DFT results

formula, theory, remark, result
"P6/mmm YbSi2(11-21) on P63/mmc Cd(10-10), fit 2", r²SCAN+rVV10, -, work of interfacial separation 1.24 J/m2; shortest interatomic distance across the interface 2.70 angstrom; work function of YbSi2 minus that of Cd -1.16 eV
Fd-3m LaMg2(111) on P63/mmc V2AlC(0001), r²SCAN+rVV10, -, work of interfacial separation 2.83 J/m2; shortest interatomic distance across the interface 2.39 angstrom; work function of LaMg2 minus that of V2AlC -1.78 eV
tetragonal Ag2ZnSnS4(103)/rhombohedral MgB9N(01-15) interface, r²SCAN+rVV10, -, work of interfacial separation 2.58 J/m2; shortest interatomic distance across the interface 1.85 angstrom; interfacial dipole shift 0.770 eV
"P42/mnm TaO2(100) on R-3m MgCN2(11-20), fit 4", r²SCAN+rVV10, this method failed a lab check: work of separation, work of interfacial separation 1.07 J/m2